PBEsol+SOC run on double perovskite Sr2AlTaO6 (space group Fm-3m), H substituting for O, 1 in 24 (remark: doubtful: the moment doesn't fit the electron count, so bands are partly filled on this k-mesh) finished: net spin magnetization integrated over the cell = 0.900 μ_B, maximum atom-resolved spin moment = 0.430 μ_B, largest magnitude of the atomic orbital moment μL = 0.330 μ_B
vdW-DF-cx run on CdLiCsO₂ (space group #12), neutral Cd vacancy defect, 30-atom cell finished: net spin magnetization integrated over the cell = 2 μ_B, maximum atom-resolved spin moment = 0.371 μ_B
DFT-PBEsol run on InBi₃Se₆ (space group #11), Cd substitutional on Bi (site 1 of 3), 16.7% Cd (remark: doubtful) finished: net spin magnetization integrated over the cell = 0.228 μ_B, maximum atom-resolved spin moment = 0.107 μ_B
DFT-r2SCAN run on CsICl₆ (space group #166), Se substitutional on Cl, 1 in 24 finished: net spin magnetization integrated over the cell = 1 μ_B, maximum atom-resolved spin moment = 0.390 μ_B
DFT-r2SCAN run on MoPO₄ (space group #63), vanadium substitutional on Mo, 1 in 8 (remark: not the ground state) finished: net spin magnetization integrated over the cell = 23 μ_B, maximum atom-resolved spin moment = 1.984 μ_B
DFT-r2SCAN run on ZrCs₂Cl₄Br₂ (space group #12), neutral Br vacancy defect, 36-atom cell finished: net spin magnetization integrated over the cell = 1 μ_B, maximum atom-resolved spin moment = 0.515 μ_B
DFT (LDA) run on 2H-AlAgO₂, Li substitutional on Al, 1 in 8 (remark: doubtful: the moment doesn't fit the electron count, so bands are partly filled on this k-mesh) finished: net spin magnetization integrated over the cell = 1.052 μ_B, maximum atom-resolved spin moment = 0.077 μ_B
BEEF-vdW run on MnCu₂SiS₄ (space group #121), neutral Cu antisite on the Si site, 32-atom cell finished: net spin magnetization integrated over the cell = 17 μ_B, maximum atom-resolved spin moment = 4.174 μ_B
DFT-r2SCAN run on Tl₂MoNaF₆ (space group #225), In substitutional on Tl, 1 in 6 finished: net spin magnetization integrated over the cell = 9 μ_B, maximum atom-resolved spin moment = 1.966 μ_B
HSE06+D3(BJ) run on β-ZnC₂O₄, Ga substitutional on Zn, 1 in 6 finished: net spin magnetization integrated over the cell = 1 μ_B
DFT-PBEsol run on Si2N2O (space group Cmc21), Au substituting for Si, 1 in 16 finished: net spin magnetization integrated over the cell = 1 μ_B, maximum atom-resolved spin moment = 0.225 μ_B
DFT-r2SCAN run on RhFeNi2O6 (space group R3), neutral Fe-on-Rh antisite, 40-atom cell finished: net spin magnetization integrated over the cell = 33 μ_B, maximum atom-resolved spin moment = 3.964 μ_B
SCAN0 run on laitakarite (Bi4Se3) (space group R-3m), Be substituting for Bi (3-fold site), 1 in 16 (remark: doubtful) finished: net spin magnetization integrated over the cell = 0.000 μ_B, maximum atom-resolved spin moment = 0.000 μ_B
MS0 run on Al₄ScN₅ (space group #119), Er substitutional on Sc, 1 in 5 finished: net spin magnetization integrated over the cell = 3 μ_B, maximum atom-resolved spin moment = 2.853 μ_B
DFT-r2SCAN run on Na2ZrGe2O7 (space group P-1), F substituting for O (site 4 of 7), 1 in 14 finished: net spin magnetization integrated over the cell = 1 μ_B
DFT (LDA) run on HgCu₂O₄ (space group #88), Ag substitutional on Hg, 1 in 4 finished: net spin magnetization integrated over the cell = 0.967 μ_B, maximum atom-resolved spin moment = 0.244 μ_B